SrYAgSSe2 (No. 63); PBEsol; transverse sound velocity v_t of the polycrystalline aggregate: 2.328 km/s; θ_D^el: 269.2 K
CoNiW2P4 (P-3m1), neutral Ni vacancy, 32-atom cell; PBEsol; electronic density of states near the Fermi level (within about 0.4 eV): 0.353 states/eV per atom
Mg2ScWO6 (No. 146), Li_Mg (site 2 of 2), 1 out of 8; r²SCAN+D3(BJ)-ATM+SOC; electronic density of states near the Fermi level (within about 0.4 eV): 0.433 states/eV per atom
Ba2Mg4Sn3Sb (No. 115); rev-vdW-DF2 (remark: doubtful); electronic density of states near the Fermi level (within about 0.4 eV): 0.231 states/eV per atom
CrRu5Si4 (No. 123); LDA (remark: not the ground state); magnetic moment: 0.05 Bohr magnetons per atom
AuSnSb (No. 146), Zn_Au (site 1 of 3), 1 out of 12; PET-OMat-S (machine-learned potential); substitution energy: 0.28 eV
ordered Hf0.5Ti0.5Al (No. 123); r²SCAN; unit cell dimension a: 4.097 Å; lattice constant c: 4.138 Å
MoWRe2S4Te4 (No. 8); r²SCAN+SOC; electronic density of states near the Fermi level (within about 0.4 eV): 0.225 states/eV per atom